First-principles data

SnCuSbSe₃ (#11) | DFT-PBEsol | volume 23.8 Å³ per atom
Pb₃S₂Se (0 1 0) surface (#15), 6.3 Å thick film | optB86b-vdW (remark: doubtful: it includes the strain energy of another functional's geometry) | surface energy 0.73 J/m²
SnGe (P-1), neutral Sn vacancy (site 2 of 3), 24-atom cell | DFT-r2SCAN | mean outward shift of the defect site's first shell of neighbours -0.067 Å | largest shift of a host atom 0.663 Å
CaAs₂ (#62), tellurium substitutional on arsenic (TeAs) (7-fold site), 1 of 16 replaced | DFT (LDA) (remark: doubtful: it includes the strain energy of another functional's geometry) | substitution energy 0.34 eV